We ran scalar-relativistic ωB97M-V on an isolated system of one neutral beryllium atom and one neutral cadmium atom (lowest electronic state found, classical scattering, repulsive part of the potential, vs. center-of-mass energy) (remark: not checked against measurements) and found that its σ_m at 100 eV is 2.37 Å², its σ_m at 300 eV is 1.30 Å², its σ_m at 1000 eV is 0.567 Å² and its σ_m at 3000 eV is 0.237 Å².